Simulation summary

W₂TaVC₄ (space group #166) by PBEsol => density of states within about 0.2 eV of the Fermi energy 0.467 states/eV per atom, Hill shear modulus 208.2 GPa, polycrystalline Young's modulus (Hill) 523.4 GPa, elastic stiffness c11 623.7 GPa, elastic stiffness c12 205.4 GPa, elastic stiffness c13 250.5 GPa
V₆PtCd (space group #200), in the unit cell of V₆PtIn by MS-PBEl (remark: doubtful: the average over energy may be far from the value at the Fermi level itself, and can even change the other way) => density of states within about 0.2 eV of the Fermi energy 1.251 states/eV per atom
VPt (space group P4/mmm) by optB86b-vdW => density of states within about 0.2 eV of the Fermi energy 0.718 states/eV per atom, Fermi velocity averaged over the Fermi surface 4.454 10⁵ m/s, Drude plasma energy ħω_p averaged over directions 5.615 eV, intraband plasma frequency ωp (E ∥ ab) 5.740 eV, Drude ħω_p (c-axis component) 5.357 eV, product of resistivity and electron mean free path, averaged over directions 8.407 10⁻¹⁶ Ω m²
PtNO₂F₆ (space group #65), 4.5 GPa by r2SCAN => density of states within about 0.2 eV of the Fermi energy 0.515 states/eV per atom, spin polarisation of the electronic states near the Fermi level -93.28 %, largest on-site spin moment 0.408 μ_B